Simulation summary

A surface Ru atom (bonded to 6 Al and 4 Ru, and to 2 O of the adsorbate; 0.1 Å above the adsorbate-free surface's top heavy atom) beside reacted O3 (split into 3 × O (on Al and Ru)) on clean RuAl(110) (1.00 nm⁻² coverage) was studied in PBEsol ΔSCF on r2SCAN+rVV10 geometries (remark: its lab check passed, but had no case like this; other products may be lower), where its Ru 3d5/2 BE shift from the substrate signal equals 0.77 eV.